Computed values

Crystal; Symmetry; Method; Result
Cu7Ge; No. 225; LDA; volume 11.3 Å³ per atom
Ca3V2O8; No. 12; r2SCAN; volume 12.9 Å³ per atom
Li2SiO3; No. 36; r²SCAN+rVV10; "shear modulus 55 GPa; Young's modulus 137 GPa"
Cr(BF4)F; C2/c; r²SCAN+U; volume 13.7 Å³ per atom